Simulation summary

Ba<sub>4</sub>Ge<sub>3</sub>O<sub>10</sub> (space group I4/mmm, tetragonal) was studied in PBEsol, where its Hill shear modulus equals 74.29 GPa, its E<sub>VRH</sub> equals 187.3 GPa, its elastic tensor component C<sub>11</sub> equals 223.6 GPa, its elastic tensor component C<sub>12</sub> equals 90.83 GPa and its elastic tensor component C<sub>13</sub> equals 83.04 GPa. Within PET-OMat-S (machine-learned potential), Ba<sub>2</sub>Ir<sub>2</sub>Zn intermetallic (space group Immm, orthorhombic) is found to have a Hill shear modulus of 23.48 GPa, an E<sub>VRH</sub> of 62.55 GPa, a Poisson's ratio (Voigt–Reuss–Hill average) of 0.332, a v<sub>L</sub> (polycrystal) of 3.159 km/s, a transverse elastic wave velocity in the polycrystal of 1.584 km/s and an elastic-constant Debye temperature T<sub>D</sub> of 179.2 K. Within PBEsol, Sc2SnSeS3 (space group Cm) is found to have a Hill shear modulus of 25.99 GPa, an E<sub>VRH</sub> of 66.82 GPa, a maximum phonon frequency at Γ (simulation cell) of 316.5 cm⁻¹, a formation energy referenced to the C2/m phases of Sc<sub>2</sub>SnSe<sub>4</sub> and Sc<sub>2</sub>SnS<sub>4</sub> of -2.681 meV per atom, a Poisson's ratio (Voigt–Reuss–Hill average) of 0.285 and a v<sub>L</sub> (polycrystal) of 4.742 km/s. InSeO3F (space group P21/m) was studied in SevenNet-l3i5 (machine-learned potential) (remark: doubtful: the cell is unstable against strain in DFT), where its Hill shear modulus equals 20.32 GPa, its E<sub>VRH</sub> equals 55.55 GPa, its Poisson's ratio (Voigt–Reuss–Hill average) equals 0.367, its v<sub>L</sub> (polycrystal) equals 4.598 km/s, its transverse elastic wave velocity in the polycrystal equals 2.107 km/s and its elastic-constant Debye temperature T<sub>D</sub> equals 281.9 K.